compound  case  method  remark  result
GeH4 on an otherwise clean Rh(111) surface  coverage 1.01 per nm², reacted: split into GeH (on Rh) and 3 × H (on Rh), 3 Ge-H bonds opened  r2SCAN+rVV10  -  nonlocal dispersion contribution to the adsorption energy -0.37 eV
SiHCl3 on the 0.25 ML hcp-O (2×2) precovered Ru(0001) surface  coverage 0.99 per nm², reacted: split into SiCl2 (on O and Ru), H (on Ru) and Cl (on Ru), 1 Si-H and 1 Si-Cl bonds opened  r2SCAN+rVV10  -  nonlocal dispersion contribution to the adsorption energy -0.67 eV
atomic H adsorbed on hydroxylated wurtzite ZnO(10-10), with 3.0 terminal OH, 3.0 bridging OH and 3.0 H2O per nm²  θ = 0.75 nm⁻²  r2SCAN+rVV10  a self-trapped state could be lower; the gap nearly closes, so it's sensitive to the cell and method  nonlocal dispersion contribution to the adsorption energy -0.05 eV; change in zero-point vibrational energy on adsorption 0.32 eV; maximum adsorbate vibrational wavenumber (harmonic approximation) 3520 cm^-1
InMe3 adsorbed on bare W(110)  coverage 0.88 per nm², reacted: split into InCH3 (on W) and 2 × CH3 (on W), 2 In-C bonds opened  r2SCAN+rVV10  -  nonlocal dispersion contribution to the adsorption energy -0.69 eV